Computed values

| Compound | Space group | System | Method | Effective mass of electrons [mₑ] |
|---|---|---|---|---|
| InGa2AlO6 | Cm | - | revPBE+D3(BJ) | 0.25 |
| Li$_2$NbAsO$_6$ | R3, #146 | - | WC | 1.10 |
| vacancy-ordered double perovskite potassium hexabromoplatinate(IV) | Fm$\bar{3}$m, #225 | - | TPSS | 0.56 |
| Al$_2$Se$_3$ (aluminum selenide) | R3, #146 | +1.5% (0001) biaxial strain | r²SCAN | 0.20 |
| Na$_3$LiNb$_4$O$_{12}$ | C2, #5 | (001) in-plane biaxial strain of +1.5%, no out-of-plane cell relaxation | r²SCAN | 3.57 |
| CdMgBr4 | - | sheet | GGA-PBE | 0.39 |
| MgGeSb$_2$ | Pna2$_1$, #33 | +0.5% (001) biaxial strain | GGA-PBEsol | 0.04 |
| Sc$_2$GaAlSe$_6$ | R3, #146 | - | LDA | 0.53 |